We ran B3LYP-D4/C-PCM with 12 explicit outer waters on [MnF<sub>2</sub>(H<sub>2</sub>O)<sub>4</sub>] (solvent: water) (octahedral, sextet) and found that its mean bond length from Mn to F is 2.115 Å, its mean bond length from Mn to water is 2.253 Å, its number of hydrogen bonds donated to the outer waters is 7 and its number of hydrogen bonds accepted from the outer waters is 6.